First-principles data

Compound	Symmetry	System	Method	Remark	E_surf [J/m2]
orthorhombic In2N5Sc3(010) surface	Immm	9.1 Å film	PET-MAD-S 1.6 (machine-learned potential)	-	1.18
tetragonal Al3AuLa(100) surface	I4mm	6.6 Å film	DFT-PBE	-	1.21
orthorhombic AsNb2P(010) surface	Imm2	6.9 Å film	DFT-PBE	-	2.35
rutile GeO2(100) surface	P4_2/mnm	13.3 Å film	PBE+D3	doubtful: it includes the strain energy of another functional's geometry	1.10
orthorhombic TaW2(010) surface	Fmmm	9.2 Å film	DFT-PBE	-	2.97
tetragonal Au4Ti(001) surface	I4/m	7.9 Å film	DFT (r2SCAN)	doubtful: it includes the strain energy of another functional's geometry	1.50
nisbite (NiSb2)	-	(010)-oriented surface, 9.5 Å film	DFT (LDA)	-	1.02
Cu2Sb-type AlGeMn(100) surface	-	3.8 Å film	PET-OMat-S (machine-learned potential)	-	1.29
orthorhombic As2Cu(100) surface	Pnnm	11.9 Å film	DFT-PBE	-	0.77
L10 FePt(110) surface	-	9.5 Å film	AM05	doubtful: it includes the strain energy of another functional's geometry	2.69
trigonal Mg3SSe2(11-20) surface	P3m1	6.2 Å film	DFT (LDA)	doubtful: it includes the strain energy of another functional's geometry	0.66
tetragonal CMoTi(100) surface	I-4m2	8.5 Å film	DFT (LDA)	doubtful: it includes the strain energy of another functional's geometry	2.55
ZrTiNbN3	Imm2	(010) surface, 6.6 Å film	DFT (r2SCAN)	-	1.48
hexagonal SSeTi2(11-20) surface	P-6m2	9.8 Å film	DFT (r2SCAN)	-	1.07
trigonal As2In3Sb(11-20) surface	P3m1	6.6 Å film	MS2	doubtful: it includes the strain energy of another functional's geometry	0.52
orthorhombic C2IrY(110) surface	Amm2	8.5 Å film	DFT (r2SCAN)	doubtful: it includes the strain energy of another functional's geometry	1.35
orthorhombic PtSi(100) surface	-	11.3 Å film	DFT-PBE	-	1.44
rocksalt NY(001) surface	-	9.7 Å film	DFT (r2SCAN)	-	1.14
SrCaF4	P4/mmm	(101) surface, 12.9 Å film	DFT-PBEsol	-	0.38
tetragonal CaHfO2Te(100) surface	I4mm	3.8 Å film	DFT (r2SCAN)	doubtful: it includes the strain energy of another functional's geometry	0.68
hexagonal Mn3Sn(0001) surface	P6_3/mmc	4.3 Å film	DFT-PBE	doubtful	1.47
gamma-O7Si2Y2(010) surface	-	10.8 Å film	PET-OMAD-S (machine-learned potential)	-	1.06
orthorhombic As4HfZr(100) surface	Pmn2_1	7.3 Å film	PET-OMat-S (machine-learned potential)	-	1.06
orthorhombic Cu2MoTi(100) surface	Pmn2_1	8.8 Å film	DFT-PBE	-	1.62